Calculated properties

According to rVV10, C2N2S (space group Pbca) has a calculated electronic band gap of 3.47 eV.
At the DFT-PBEsol level, AlCr2Ti2C3 MAX phase shows an average volume per atom of 10.5 A^3/atom.
According to DFT (r2SCAN), AlMo3Nb3V (space group R3) has an average volume per atom of 16.2 A^3/atom.
At the HISS level, Cu7V (space group Fm-3m) shows an average volume per atom of 12.7 A^3/atom.
According to DFT-PBEsol, Pt5Cr (space group P4/mmm) has a M_orb for the most magnetic atomic species of 0.010 μB, a polycrystalline Poisson's ratio ν (Hill average) of 0.344, a speed of sound (longitudinal, polycrystalline) of 4.610 km s⁻¹, a transverse sound velocity vt of the polycrystalline aggregate of 2.246 km s⁻¹ and a Debye temperature from elastic wave velocities of 309.0 K.
At the HSE06+D3 level, hexagonal gallium(II) sulfide (+1.5% [11-20] uniaxial strain, lateral dimensions fixed) shows an average distance from each atom to its closest neighbor of 2.329 Å, a minimum first-shell distance around S of 2.329 Å and a longest S–neighbour distance in the first coordination sphere of 2.339 Å.
According to hybrid DFT (HSE06), BiNi2GaO6 (space group R3) (-3.6% biaxial strain in the (11-20) plane, other dimensions held) has a calculated electronic band gap of 1.14 eV.
At the hybrid DFT (HSE06) level, LaPdCuZn (space group R3m) (-1.5% biaxial strain in the (0001) plane) shows an average volume per atom of 20.1 A^3/atom.
According to DFT-PBEsol, Ni4VMg3 (space group R-3m) (uniaxial strain ε = -0.8% along [11-20]) has a DOS within ~0.2 eV of EF of 0.801 states/eV per atom, a strain energy of 0.367 meV/atom and a uniaxial stress (tension positive) of -1.088 GPa.
At the DFT-PBEsol level, ordered Zr0.75Ti0.25Se2 (space group P-43m) shows a heat of formation of -1.04 eV atom⁻¹.
According to rev-vdW-DF2, In3BN3Sb (space group P3m1) has a DOS within ~0.2 eV of EF of 0.179 states/eV per atom.
At the DFT (r2SCAN) level, TiRuBi2O6 (space group C2/m) (at 8 GPa) shows a DOS within ~0.2 eV of EF of 0.300 states/eV per atom.
According to MACE-MPA-0 (machine-learned potential), Sn2Cs2O5 (space group C2/m) has an average volume per atom of 21.1 A^3/atom.
According to Stillinger-Weber (force field), Zn8S6TeSe (space group Pm) has an arithmetic mean of the Voigt and Reuss shear moduli of 32.02 GPa, an aggregate Young's modulus Y (VRH) of 84.82 GPa, a polycrystalline Poisson's ratio ν (Hill average) of 0.324, a speed of sound (longitudinal, polycrystalline) of 5.251 km s⁻¹, a transverse sound velocity vt of the polycrystalline aggregate of 2.678 km s⁻¹ and a Debye temperature from elastic wave velocities of 321.6 K.
According to DFT-PBEsol, In3Ga2As5 (space group C2) (-1.2% biaxial strain in the (100) plane) has a strain energy of 2.473 meV/atom and a mean in-plane stress σ∥ (positive = tensile) of -1.201 GPa.
According to GAM, InSbTe2 (space group P4/mmm) has a min. optical phonon freq. at Γ (imag. as negative) of -100.3 cm⁻¹.